Calculated properties

When the aqueous cleavage of the Si-O bond of SiF3-OSi(OH)3 (a cluster model of SiO2) by HF2⁻ (6 further explicit waters, etchant at 1 mol/L, associative path) is calculated with LC-ωPBE-D3(BJ)/SMD//B3LYP-D4 (remark: this method missed its lab check), the ΔG(separated reactants → reactant complex) at 25 °C is 9.5 kJ/mol, the activation free energy from the separated reactants to the first transition state (Si–F bond formation) at 25 °C is 20.9 kJ/mol, the Gibbs free energy at 25 °C of adduct intermediate Int1 referenced to the infinitely separated reactants is -28.1 kJ/mol, the ΔG‡ of TS2 (Si–F bond making with H transfer, 25 °C) measured from the separated reactants is -4.0 kJ/mol, the relative free energy at 25 °C of the adduct formed as the second intermediate, with the sum of the isolated reactants set to zero is -41.3 kJ/mol and the ΔG(separated reactants → adduct IM3) at 25 °C is -42.7 kJ/mol. When Si–O bond cleavage in Si(OH)3-OH via acid hydrolysis with H3O⁺ in water (plus 6 explicit H2O, etchant conc. 1 M, proceeding associatively) is calculated with r2SCAN-D4/SMD//B3LYP-D4 (remark: this method missed its lab check; probably too high, as the hydronium must stay beside the bond), the ΔG(separated reactants → reactant complex) at 25 °C is 8.0 kJ/mol, the Gibbs free energy at 25 °C of adduct intermediate Int1 referenced to the infinitely separated reactants is 56.3 kJ/mol, the relative free energy at 25 °C of the adduct formed as the second intermediate, with the sum of the isolated reactants set to zero is 54.5 kJ/mol, the ΔG(separated reactants → Si-O cleavage TS3) at 25 °C is 58.3 kJ/mol and the G(product complex) − G(separated reactants) at 25 °C is 10.8 kJ/mol. When breaking of the Si–N bond in the SiCN model compound Si(CH3)3-NHSiH3 by HF combined with H3PO4 under aqueous conditions (1 M pre-complexed etchant, +3 explicit H2O, direct reaction, no adduct formed) is calculated with PBE0-D3(BJ)/SMD//B3LYP-D4 (remark: this method missed its lab check), the ΔG(separated reactants → reactant complex) at 25 °C is -3.4 kJ/mol, the ΔG(separated reactants → TS, 25 °C) for concerted Si–F formation, Si–N cleavage and H transfer is 36.3 kJ/mol and the G(product complex) − G(separated reactants) at 25 °C is -46.5 kJ/mol. When the wet chemical oxidation of the Si-Si bond of SiH(SiH3)2-SiH3 (Si cluster model) with aqueous H2O2 (1 extra explicit H2O, 1 M etchant, multistep oxidation) is calculated with DLPNO-CCSD(T)/CBS//B3LYP-D4 plus ωB97M-V/SMD solvation (remark: this method missed its lab check), the ΔG(separated reactants → reactant complex) at 25 °C is 30.6 kJ/mol, the activation free energy from the separated reactants to the first transition state (Si–O bond formation) at 25 °C is 152.4 kJ/mol, the ΔG (separated reactants → intermediate, bond uncleaved, T = 25 °C) is 146.6 kJ/mol, the free energy of the second transition state (formation of the Si-O bond with cleavage of the Si-Si and O-O bonds) with respect to the isolated reactants at 25 °C is 144.7 kJ/mol and the G(product complex) − G(separated reactants) at 25 °C is -462.7 kJ/mol. When the silicon nitride wet-etch step in which aqueous F⁻ with NH4⁺ breaks the Si-N bond of the model cluster Si(NH2)2(OH)-N(SiH3)2 (explicit solvation by 3 extra waters, 1 molar etchant in preassociated form, associative channel) is calculated with r2SCAN-D4/SMD//B3LYP-D4 (remark: this method missed its lab check), the ΔG(separated reactants → reactant complex) at 25 °C is 3.4 kJ/mol, the activation free energy from the separated reactants to the first transition state (Si–F bond formation) at 25 °C is 42.9 kJ/mol, the Gibbs free energy at 25 °C of adduct intermediate Int1 referenced to the infinitely separated reactants is -6.5 kJ/mol, the relative Gibbs energy of TS2 (hydrogen transfer, 25 °C, separated reactants as zero) is 24.5 kJ/mol, the relative free energy at 25 °C of the adduct formed as the second intermediate, with the sum of the isolated reactants set to zero is 16.7 kJ/mol and the G(TS3) − ΣG(isolated reactants) for Si–O bond making with H transfer at 25 °C is 39.7 kJ/mol. We ran LC-ωPBE-D3(BJ)/SMD//B3LYP-D4 on B–O bond cleavage in BF2-OSi(OH)3 (a borosilicate glass cluster model) by H2PO4⁻ in aqueous solution (plus 3 explicit H2O, etchant conc. 1 M, proceeding associatively) (remark: this method missed its lab check) and found that its ΔG(separated reactants → reactant complex) at 25 °C is -0.8 kJ/mol, its Gibbs free energy of the intermediate (adduct) relative to the separated reactants at 25 °C is -64.6 kJ/mol and its G(product complex) − G(separated reactants) at 25 °C is -63.0 kJ/mol. When the aqueous cleavage of the Si-C bond of Si(OSiH3)2(OH)-CH3 (a cluster model of a low-k organosilicate) by NH2O⁻ (3 further explicit waters, etchant at 1 mol/L, associative path) is calculated with r2SCAN-D4/SMD//B3LYP-D4 (remark: this method missed its lab check), the ΔG(separated reactants → reactant complex) at 25 °C is -19.1 kJ/mol, the Gibbs energy of the first transition state relative to the separated reactants (2 Si-O bonds form and H transfer, 25 °C) is 106.3 kJ/mol, the Gibbs free energy of the intermediate (adduct) relative to the separated reactants at 25 °C is 65.6 kJ/mol, the ΔG_TS2 relative to the free reactants (Si-C breaking with H transfer, T = 25 °C) is 118.2 kJ/mol and the G(product complex) − G(separated reactants) at 25 °C is -94.5 kJ/mol. When the aqueous cleavage of the Zr-O bond of Zr(OH)3-OZr(OH)3 (a cluster model of ZrO2) by H3PO4 (4 further explicit waters, etchant at 1 mol/L, a path on which the metal first binds the new group) is calculated with LC-ωPBE-D3(BJ)/SMD//B3LYP-D4 (remark: this method missed its lab check; includes the metal's uptake of water; the metal may hold too few waters; forms with a further bridge, which can be much lower, were left out), the ΔG(separated reactants → reactant complex) at 25 °C is -123.5 kJ/mol, the activation free energy from the separated reactants to the first transition state (Zr–O bond formation) at 25 °C is -91.6 kJ/mol, the free energy of intermediate 1 (bond not yet cleaved, new ligand other than water bound to the metal) at 25 °C with respect to the separated reactants is -132.0 kJ/mol, the ΔG(IM2) relative to isolated reactants (bond unbroken, new metal-bound group other than H₂O, T = 25 °C) is -106.2 kJ/mol, the ΔG(separated reactants → Zr-O cleavage TS3) at 25 °C is -81.3 kJ/mol and the G(product complex) − G(separated reactants) at 25 °C is -113.1 kJ/mol. We ran DLPNO-CCSD(T)/CBS//B3LYP-D4 plus ωB97M-V/SMD solvation on Si-O bond cleavage in Si(OH)3-OH by HF2⁻ in aqueous solution (plus 4 explicit H2O, etchant conc. 1 M, proceeding associatively) (remark: this method missed its lab check) and found that its ΔG(separated reactants → reactant complex) at 25 °C is 8.5 kJ/mol, its G_rel of the Si–F bond-forming, H-transfer transition state TS1 (25 °C, zero at separated reactants) is 56.1 kJ/mol, its Gibbs free energy at 25 °C of adduct intermediate Int1 referenced to the infinitely separated reactants is 31.7 kJ/mol, its relative free energy at 25 °C of the adduct formed as the second intermediate, with the sum of the isolated reactants set to zero is 19.8 kJ/mol, its ΔG(separated reactants → Si-O cleavage TS3) at 25 °C is 23.1 kJ/mol and its G(product complex) − G(separated reactants) at 25 °C is -4.2 kJ/mol. We ran ωB97M-V/C-PCM//B3LYP-D4 on the silicon nitride wet-etch step in which aqueous HF with H3PO4 breaks the Si-N bond of the model cluster Si(NH2)(OH)2-NHSiH3 (explicit solvation by 3 extra waters, 1 molar etchant in preassociated form, associative channel) (remark: this method missed its lab check) and found that its ΔG(separated reactants → reactant complex) at 25 °C is -10.1 kJ/mol, its activation free energy from the separated reactants to the first transition state (Si–O bond formation) at 25 °C is 18.3 kJ/mol, its Gibbs free energy at 25 °C of adduct intermediate Int1 referenced to the infinitely separated reactants is -5.5 kJ/mol, its relative Gibbs energy of TS2 (hydrogen transfer, 25 °C, separated reactants as zero) is 6.6 kJ/mol, its relative free energy at 25 °C of the adduct formed as the second intermediate, with the sum of the isolated reactants set to zero is -28.9 kJ/mol and its G(TS3) − ΣG(isolated reactants) for Si–F bond making with H transfer at 25 °C is 1.5 kJ/mol. We ran ωB97M-V/SMD//B3LYP-D4 on the cleavage of the Si–O bond by aqueous HF2⁻ in the Si(OH)2F-OSi(OH)3 cluster model of SiO2 (plus 6 explicit H2O, etchant conc. 1 M, proceeding associatively) (remark: this method missed its lab check) and found that its ΔG(separated reactants → reactant complex) at 25 °C is -2.4 kJ/mol, its G_rel of the Si–F bond-forming, H-transfer transition state TS1 (25 °C, zero at separated reactants) is 32.3 kJ/mol, its Gibbs free energy of the intermediate (adduct) relative to the separated reactants at 25 °C is -1.4 kJ/mol, its free-energy change from the separated reactants to the second transition state (Si–O bond scission accompanied by hydrogen transfer) at 25 °C is 30.8 kJ/mol and its G(product complex) − G(separated reactants) at 25 °C is -18.9 kJ/mol. When aqueous Ga-N scission with H2SO4 as the etching species (Ga(OH)2(H2O)-NHGa(OH)2(H2O) cluster for GaN) (3 additional explicit water molecules, 1 M preassociated etchant, incoming ligand binds to the metal first) is calculated with ωB97M-V/SMD//B3LYP-D4 (remark: this method missed its lab check; includes the metal's uptake of water; the metal may hold too few waters; forms with a further bridge, which can be much lower, were left out), the ΔG(separated reactants → reactant complex) at 25 °C is -57.4 kJ/mol, the activation free energy from the separated reactants to the first transition state (Ga–O bond formation) at 25 °C is -42.6 kJ/mol, the Gibbs free energy of the intermediate (bond intact, new non-water ligand on the metal) relative to the separated reactants at 25 °C is -82.7 kJ/mol and the G(product complex) − G(separated reactants) at 25 °C is -92.8 kJ/mol.